1. gallium zinc oxide (amorphous, 1 Ga per 1 Zn), O atom (bonded to 2 Ga and 1 Zn at 1.85 to 1.97 Å), defect-free quenched configuration #6: HSE06 on r²SCAN geometries (remark: such values missed their lab check; a learned potential made the glass) ¹⁷O NMR quadrupolar coupling parameter C_Q 4.70 MHz
2. zinc-blende GaP (F-43m), Cd on Ga's site next to Cd on Ga's site, charge -1, spin 1/2, about C2v symmetry, nucleus: P with 4 Ga at 2.35 to 2.36 Å, 3.74 Å from the atom with the most spin, mean of 4 alike: DD-PBE0 on HSE06 geometries spin-up minus spin-down electron count in the atom's Voronoi cell 0.018 electrons
3. amorphous Ga-Zn oxide (Ga:Zn = 1:5), Zn atom (bonded to 5 O; 3.53 Å from the defect) at an O vacancy (charge 0; the missing O was bonded to 4 Zn; nearest metals Zn at 1.5 Å, Zn at 1.8 Å, Zn at 1.9 Å, Zn at 2.5 Å and Zn at 3.3 Å): LAK on r²SCAN geometries (remark: such values missed their lab check; a learned potential made the glass; the sign means little, as η is near 1) zinc-67 quadrupolar coupling C_Q 7.9 MHz
4. bimolecular gas-phase exchange GaH2(CH3) + SiH4 → GaH3 + SiH3CH3: transition-state theory with Eckart tunneling on ωB97M-V//ωB97X-D3(BJ) (remark: not checked against measurements) common logarithm of the high-pressure limiting rate coefficient in cm³ molecule⁻¹ s⁻¹ at 100 °C -29.9, common logarithm of the high-pressure limiting rate coefficient in cm³ molecule⁻¹ s⁻¹ at 200 °C -26.4, common logarithm of the high-pressure limiting rate coefficient in cm³ molecule⁻¹ s⁻¹ at 300 °C -24.1, common logarithm of the high-pressure limiting rate coefficient in cm³ molecule⁻¹ s⁻¹ at 400 °C -22.4
5. H interstitial near the Si3N4–Si(111) interface, host a-Si3N4, depth from interface 2: 0.1 Å, bonded neighbors: 1 N at q = +1, 1 Si at q = -1: r²SCAN (remark: one site in one model; the same calculation in HSE06 missed its lab check) +1/0 CTL with respect to the VBM of Si 0.33 eV, 0/-1 CTL with respect to the VBM of Si 0.40 eV
6. thermal ALD process for MoSi2 with a Mo(C6H6)2 dose, then a SiH3N(CH3)2 dose, on Mo/Si-terminated tetragonal MoSi2(110), doses: 10 Pa for 2 s then 100 Pa for 10 s, with 5 s purges: a mean-field microkinetic model on RPBE//rev-vdW-DF2 (worse than guessing on published processes) (remark: this model missed its lab check; the model has no sink for the precursor's carbon, so any that stays limits growth; no growth of MoSi2, with solid C favoured; that may be false, as this functional puts deposition too far uphill) net number of Mo atoms deposited per unit area per cycle at 200 °C 0.00 atoms/nm², net number of Si atoms deposited per unit area per cycle at 200 °C 0.00 atoms/nm²
7. rhombohedral LaAlO3 (R-3c), N on O's site, net spin 1 μB at charge +4 and 0 μB at charge +3: DD-r²SCAN (remark: it has rearranged away from the named sites) trap level E_t − E_v (4+/3+) 0.91 eV, trap depth E_c − E_t (4+/3+) 5.34 eV
8. beta-Si3N4 (P63/m), B on Si's site next to O on N's site, on the N site with 3 Si neighbours at a mean 1.74 Å, net spin 1 μB at charge -1 and 0 μB at charge -2, in a metastable form at charge -1: HSE06 + one-dimensional multiphonon theory (remark: one charge is never the lowest (negative U); the pair isn't bound at some charges; from an extrapolated curve; other routes probably dominate; such values missed their lab check badly, and real capture can be far faster) direct non-radiative multiphonon capture cross-section for holes at 300 K, defect initially in charge state -2 2.4e-20 cm², direct non-radiative multiphonon capture cross-section for holes at 150 K, defect initially in charge state -2 1.9e-20 cm², direct non-radiative multiphonon capture cross-section for holes at 450 K, defect initially in charge state -2 6.6e-20 cm², hole capture coefficient C_p at 300 K by direct multiphonon capture, initial charge state -2 2.8e-13 cm³/s, thermal activation energy of σ_p near 300 K, hole capture by the defect in charge state -2 0.04 eV
9. single water molecule introduced into a-Ga2O3 (remaining whole or reacting to form two -OH groups), charge 0, as two hydroxyls, with O bonded to Ga at 1.82 Å, Ga at 2.08 Å, and O bonded to Ga at 1.88 Å, Ga at 1.98 Å: r²SCAN (remark: a learned potential made the glass) harmonic wavenumber of the highest localised defect vibration (host immobilised) 3715 cm-1, average net Bader charge on that O -1.28 e
10. anatase TiO2(001) hydroxylated to 4.7 terminal OH groups/nm², C atom (bonded to 3 H and In; one of 3 alike) of intact adsorbed InMe3, adsorbed at a surface density of 0.78 × 10¹⁴ per cm²: HSE06 ΔSCF on r²SCAN+rVV10 geometries (remark: its lab check passed, but had no case like this; the real surface's full reconstruction is left out) C 1s BE (vs. E_vac of the adsorbate-free surface, one-point calibration to experiment) 288.55 eV
11. elementary reaction Ir(acac)3(ads) → Ir(CH3C(O)CHC(CH2)O)(acac)2(ads) + H(ads) on the Ir(100) surface, acac: acetylacetonate: RPBE//rev-vdW-DF2 (remark: the reactant is unbound in this method, so this means little) barrier height from the adsorbed reactant to the transition state 0.72 eV
12. cleavage of the Si-C bond in Si(OH)3-CF3 by aqueous HF, a cluster model for as-deposited and plasma-treated low-k dielectrics, 3 extra explicit H2O, [etchant] = 1 M, associative pathway: ωB97M-V/SMD//B3LYP-D4 (remark: this method missed its lab check) ΔG(separated reactants → reactant complex) at 25 °C 15.8 kJ/mol, G(TS1) − ΣG(isolated reactants) at 25 °C (Si–F bond formation and 2 H transfers) 30.8 kJ/mol, ΔG of the adduct intermediate with respect to the separate reactants at 25 °C -1.6 kJ/mol, second transition-state free energy at 25 °C for silicon–carbon bond cleavage with 3 hydrogen transfers, referenced to infinitely separated reactants 77.3 kJ/mol, Gibbs free energy of the product complex relative to the separated reactants at 25 °C -126.0 kJ/mol
13. hexagonal TaN (tantalum mononitride) (P-6m2, No. 187), vacancy-mediated indium diffusion, substitutional on the N site, paired with V_N: PBEsol on r²SCAN geometries (remark: not checked against measurements; may not be converged with the cell's size; a structure wasn't relaxed in its final electronic state) solute–vacancy binding energy (positive = attractive) 0.90 eV
14. amorphous Si52N56H16 (a model of Si-rich SiN:H at 13 at.% H concentration), reaction Si-Si + H2 → Si-H + H-Si of one molecule with one Si-Si bond, one bond selected for low TS energy, r = 2.6 Å, CN(attacked Si) = 2 N + 2 Si, CN(leaving Si) = 1 N + 3 Si, angles to the bond at the leaving atom 109°, 112° and 126°: PBE0-D3(BJ) on r²SCAN+rVV10 geometries (remark: the glass is a bond-switching model) calculated Γ-point band gap of the cell before the molecule is introduced 4.08 eV, calculated supercell band gap at Γ with the unreacted molecule nearby 4.07 eV, calculated Γ-point band gap of the cell at the transition state 3.67 eV, calculated Γ-point band gap of the product supercell 4.23 eV
15. the reaction CNH2* → CNH* + H* on Al/Cu-terminated η2-CuAl(001) (axes b < c < a): rev-vdW-DF2 (remark: this method missed its lab check) barrier height from the adsorbed reactant to the transition state 1.25 eV
16. gallium zinc oxide (amorphous, 1 Ga per 2 Zn), Ga atom (bonded to 4 O; 3.84 Å from the defect) at an O vacancy (charge +2; the missing O was bonded to 1 Ga and 3 Zn; nearest metals Zn at 2.3 Å, Zn at 2.8 Å, Zn at 3.3 Å, Zn at 3.3 Å and Zn at 3.6 Å): LAK on r²SCAN geometries (remark: such values missed their lab check; a learned potential made the glass; includes a lasting rearrangement of the glass) ⁷¹Ga QCC (C_Q) 12.6 MHz
17. Cu segregated to the coincidence interface between Rh(111) and Ti(0001), 1 solute per 1.00 nm², 16:13 surface unit cell match, twist angle 13.9°, Ti strain 1.6% and 1.6%: r²SCAN (remark: not checked against measurements; an idealized interface, with no sites tried inside the Ti; a lower structure may exist; the conductor would break within itself first) ΔE_seg^s, bulk Rh substitutional site → Rh fracture surface (negative if segregation is favored) -0.39 eV
18. Si(111), with one H on each top Si atom, after 5.2 exchanges per nm² of H for Br, one impact of a neutral 25 eV Ar atom, incident along the normal, on a line that passes 0.73 Å from Br 2.2 Å above the top and 0.72 Å from Si at the top, slab at 0 K, depths below the host's highest atom, negative above it: r²SCAN molecular dynamics (remark: one trajectory, not a mean) projectile kinetic energy E_k at time 39.4 fs 8.23 eV, projectile kinetic energy E_k at time 49.8 fs 6.17 eV, projectile kinetic energy E_k at time 62.9 fs 5.07 eV, projectile kinetic energy E_k at time 76.1 fs 6.18 eV, projectile kinetic energy E_k at time 87.1 fs 6.35 eV, projectile kinetic energy E_k at time 98.1 fs 6.37 eV
19. indium gallium oxide (amorphous, 1 In per 5 Ga), O atom (bonded to 1 In and 3 Ga; 2.81 Å from the defect) at an O vacancy with one H 2.2 Å away (charge -1; as H on metal; the missing O was bonded to 3 Ga; the metals nearest to the vacant site are Ga at 1.5 Å, Ga at 1.6 Å, Ga at 2.2 Å, In at 3.2 Å and Ga at 3.4 Å): r²SCAN (remark: such values missed their lab check; a learned potential made the glass; metals trap two of the electrons, and in HSE06 such forms are almost never as stable as charge +1) ¹⁷O NMR quadrupolar coupling parameter C_Q -0.84 MHz, quadrupolar asymmetry parameter η_Q 0.48
20. H2F3⁻-induced rupture of the Si–O linkage of Si(OH)2F-OH in aqueous medium, 3 extra explicit H2O, [etchant] = 1 M, associative pathway: r²SCAN-D4/SMD//B3LYP-D4 (remark: this method missed its lab check) ΔG‡ at 25 °C (maximum rise in G from the reactants or any prior minimum) 35.2 kJ/mol, log10(k_Eyring/s⁻¹) per bond at 25 °C with 1 mol/L etchant 6.6
21. hydroxylated α-cristobalite SiO2(101) (single silanols, 4.9 OH/nm²), reaction Mg-O-H* + Sn(NMe2)4 → Mg-O-Sn(NMe2)3* + HNMe2 (next cycle's ligand exchange; following O-H* + MgCp2 → O-Mg(C5H5)* + CpH and then O-Mg(C5H5)* + H2O → O-Mg(OH)* + CpH; the grafted Mg is bonded to two O and one OH of the surface), simulation cell of area 1.63 nm²: HSE06-D3(BJ)//r²SCAN+rVV10 (remark: r2SCAN+rVV10 missed its lab check on barriers; a barrierless path may exist; the reference surface relaxed to a lower form; the starting fragment isn't quite the equation's) transition-state energy above the adsorbed reactants 0.34 eV, relative energy of the TS (separated reactants = 0) -1.70 eV, backward activation energy from the adsorbed product complex 0.74 eV, maximum rise in energy from any state to a later one on the full reaction and desorption profile 0.96 eV
22. a-In–Ga–Zn–O with cation ratio In:Ga:Zn = 1:3:2, Zn atom (bonded to 5 O at 1.95 to 2.26 Å), defect-free quenched configuration #6: r²SCAN (remark: such values missed their lab check; a learned potential made the glass) zinc-67 quadrupolar coupling C_Q 20.6 MHz, quadrupolar asymmetry parameter η_Q 0.56
23. stibnite (antimony(III) sulfide), silver in an interstitial position (Ag_{i}): r²SCAN+rVV10 with HSE06 band edges (remark: a lower state may be missing; such peaks were too low in GaN) peak emission energy E_em for hole capture at charge -1 (if radiative) 0.76 eV
24. SiH3Cl* → SiH3* + Cl* on Ni-precovered, Si-terminated NiSi2(111) (15.6 Ni/nm²), A = 1.15 nm²: r²SCAN+rVV10//rev-vdW-DF2 (remark: the same calculation in rev-vdW-DF2 missed its lab check on clean surfaces' barriers) barrier height from the adsorbed reactant to the transition state 0.31 eV, activation barrier for the back reaction starting from separately adsorbed products 0.55 eV, E_a,app (from the gas-phase reactant) -1.87 eV